Calculated properties

crystal & system & functional & remark & shortest H(adsorbate)-O(surface) bond length [angstrom] \\
\hline
atomic H adsorbed on fluorinated monoclinic ZrO2(001), with 7.5 bridging F per nm² & coverage 0.93 per nm² & r2SCAN+rVV10 & - & 0.96 \\
atomic H adsorbed on fluorinated anatase TiO2(101), with 5.2 terminal F and 5.2 bridging F per nm² & coverage 0.86 per nm² & r2SCAN+rVV10 & a self-trapped state could be lower; the gap nearly closes, so it's sensitive to the cell and method & 0.98 \\
atomic H adsorbed on bare bixbyite In2O3(111) & coverage 0.56 per nm² & r2SCAN+rVV10 & a self-trapped state could be lower; the gap nearly closes, so it's sensitive to the cell and method & 0.96 \\
atomic H adsorbed on bare tetragonal SrTiO3(001), TiO2-ended & coverage 0.83 per nm² & r2SCAN+rVV10 & a self-trapped state could be lower; the gap nearly closes, so it's sensitive to the cell and method; the real surface's reconstruction is left out & 0.97 \\